formula	space group	case	theory	nearest-neighbor W-O distance (charge state -3) [Å]
Al2MgO4 spinel	Fd-3m	W in an interstitial position	DD-RSH-CAM	2.09